HSE06 run on tetragonal calcium palladium platinum germanide (CaPdPtGe2) in P4/nmm, #129, (100)-oriented surface, d_slab = 8.6 Å (remark: doubtful: it includes the strain energy of another functional's geometry) finished: E_surf = 1.01 J m-2
r2SCAN run on tetragonal intermetallic LaAuZn2In (100) surface in I-4m2, #119, d_slab = 6.5 Å finished: E_surf = 1.03 J m-2
PBEsol run on rhombohedral intermetallic Pt3Ag2 (10-11) surface in R-3m, #166, d_slab = 7.2 Å finished: E_surf = 1.85 J m-2
HSE03 run on tetragonal cadmium zinc oxide (CdZn4O5) in I-4, #82, (100)-oriented surface, d_slab = 3.7 Å (remark: doubtful: it includes the strain energy of another functional's geometry) finished: E_surf = 1.75 J m-2
r2SCAN+SOC run on TiPdZnAl in F-43m, (110) surface, 6.5 Å film finished: E_surf = 1.50 J m-2
MACE-MPA-0 (machine-learned potential) run on monoclinic intermetallic Au5Zn2Ga2 (110) surface in C2/m, #12, d_slab = 7.8 Å finished: E_surf = 0.56 J m-2
HSE06 run on trigonal intermetallic La2Pd4InAl (10-10) surface in P-3m1, #164, d_slab = 11.7 Å (remark: doubtful: it includes the strain energy of another functional's geometry) finished: E_surf = 1.33 J m-2
MACE-MPA-0 (machine-learned potential) run on tetragonal intermetallic PdNi2Al3 (101) surface in P4/mmm, #123, d_slab = 5.5 Å finished: E_surf = 1.86 J m-2